Within r2SCAN+rVV10, a surface Si atom (bonded to F and 2 Si, and to C of the adsorbate; 1.4 Å below the adsorbate-free surface's top heavy atom) beside reacted HCOOH (inserted into a surface Si-Si bond) on 2×1-reconstructed Si(100) slab with both atoms of every dimer singly F-terminated (0.85 nm⁻² coverage) (remark: other products may be lower) is found to have an interatomic distance between bonded Si and F atoms of 1.61 Å, a shortest Si–Si bond of 2.34 Å, a longest Si–Si bond length of 2.36 Å and a d(Si–C_ads) of 1.93 Å.

Within r2SCAN+rVV10, a surface Si atom (bonded to F and 3 O, and to N of the adsorbate; 1.3 Å below the adsorbate-free surface's top heavy atom) beside intact adsorbed N2H4 on α-cristobalite SiO2(101) with 4.9 F per nm² (coverage 0.61 per nm²) is found to have an interatomic distance between bonded Si and F atoms of 1.61 Å, a minimum Si–O bond length of 1.64 Å, a max. Si-O bond distance of 1.68 Å and a d(Si–N_ads) of 2.12 Å.